Q: What does DD-RSH-CAM give for Ni_Hf in baddeleyite-type hafnium oxide (remark: less sure for a partly filled d or f shell; a charge may not be stable; this method missed its lab check)?
A: The (0/-) thermodynamic transition level above the valence band edge is 1.80 eV, the (0/-) thermodynamic transition level below the conduction band edge is 4.98 eV, the (-/2-) thermodynamic transition level above the valence band edge is 1.82 eV and the (-/2-) thermodynamic transition level below the conduction band edge is 4.96 eV.

Task: estimate the r2SCAN with HSE06 band edges result for Sr_Si in 4H-silicon carbide (P6_3mc, hexagonal) (Wyckoff 2a site, 4-fold coordinated by C, mean neighbour distance 1.88 Å) (remark: the host's gap may be too narrow).
Answer: (2+/+) thermodynamic transition level above the valence band edge 0.48 eV, (2+/+) thermodynamic transition level below the conduction band edge 2.66 eV, (+/0) thermodynamic transition level above the valence band edge 1.00 eV, (+/0) thermodynamic transition level below the conduction band edge 2.14 eV, (0/-) thermodynamic transition level above the valence band edge 1.44 eV and (0/-) thermodynamic transition level below the conduction band edge 1.70 eV

Task: estimate the DD-r2SCAN result for C_N in beta-silicon nitride (minimum-energy configuration at every charge state) (remark: its two charges lie on unlike sites or axes; not checked against measurements).
Answer: (0/-) thermodynamic transition level above the valence band edge 2.69 eV, ∂(ε(0/-1) − E_VBM)/∂P -3 meV/GPa and d[EC − ε(0/-1)]/dP 17 meV/GPa

Q: What does dielectric-dependent range-separated hybrid r2SCAN give for substitutional F at one Se site next to a vacant Se site in the same Se plane of freestanding single-layer 2H-WSe2 (remark: such values missed their lab check)?
A: The (-/2-) thermodynamic transition level above the valence band edge is 2.77 eV, the (-/2-) thermodynamic transition level below the conduction band edge is -0.19 eV and the (-1/-2) transition level referenced to vacuum is -3.00 eV.

Task: estimate the dielectric-dependent range-separated hybrid r2SCAN result for an extra S atom at an in-layer interstitial site of free-standing ML 2H-WS2 at 2% tensile biaxial strain (remark: the same atoms are lower as another defect; an unsure charge correction; such values missed their lab check).
Answer: (0/2-) thermodynamic transition level above the valence band edge 2.53 eV, (0/2-) thermodynamic transition level below the conduction band edge -0.11 eV and (0/-2) transition level referenced to vacuum -3.79 eV

Task: estimate the HSE result for the N_O-V_O associate in C-type yttrium oxide (minimum-energy configuration at every charge state) (remark: its two charges lie on unlike sites or axes; not checked against measurements).
Answer: (0/-) thermodynamic transition level above the valence band edge 4.55 eV, ∂(ε(0/-1) − E_VBM)/∂P 10 meV/GPa and d[EC − ε(0/-1)]/dP 19 meV/GPa

Q: What does HSE give for a vacancy of O in monoclinic ZrO2 (P21/c) (on the O site with 3 Zr neighbours at a mean 2.09 Å, net spin 1 μB at charge +1 and 0 μB at charge 0, in a metastable form at charge 0)?
A: The (+/0) thermodynamic transition level above the valence band edge is 4.15 eV and the (+/0) thermodynamic transition level below the conduction band edge is 1.14 eV.

Q: What does r2SCAN+rVV10 with spin–orbit coupling give for the K adatom defect in free-standing monolayer MoS2 (2H phase) (remark: a shallow level, mostly set by the cell's size; depends on the cell's size; such values missed their lab check)?
A: The (+/0) thermodynamic transition level above the valence band edge is 1.37 eV, the (+/0) thermodynamic transition level below the conduction band edge is 0.36 eV and the (+1/0) transition level referenced to vacuum is -4.76 eV.